Calculated properties

At the DFT (r2SCAN) level, cubic magnesium fluorozirconate shows a ΔE_f of -3.99 eV atom⁻¹.
According to DFT (r2SCAN), Fe2SrBaO6 (P4/mmm, #123) has a ΔE_f of -2.24 eV atom⁻¹.
At the DFT (r2SCAN) level, Li4ZnS3 (Imm2) shows a ΔE_f of -1.36 eV atom⁻¹.
At the hybrid DFT (HSE06) level, KCaN9 (R-3m, #166) shows a ΔE_f of 0.00 eV atom⁻¹.
According to r2SCAN+rVV10, PdLiTe (F-43m, #216) has a ΔE_f of -0.69 eV atom⁻¹.
According to DFT (r2SCAN), Cs4Bi5Te10 (R-3m) has a ΔE_f of -0.61 eV atom⁻¹.
According to r2SCAN+rVV10, BaSr2Pt3 (P-62m) has a ΔE_f of -0.84 eV atom⁻¹.
According to DFT (r2SCAN), AgYSe2 (P212121, #19) has a ΔE_f of -1.43 eV atom⁻¹.
According to DFT (r2SCAN), Ni12Mo5Li2 (Immm, #71) has a ΔE_f of 0.00 eV atom⁻¹.
At the r2SCAN+rVV10 level, Tl2Hf2C (P-3m1, #164) shows a ΔE_f of -0.47 eV atom⁻¹.
At the DFT (PBE) level, NbInS2 (P-6m2, #187) shows a ΔE_f of -0.91 eV atom⁻¹.
According to DFT (PBE), PtV (P4/mmm, #123) has a ΔE_f of -0.56 eV atom⁻¹.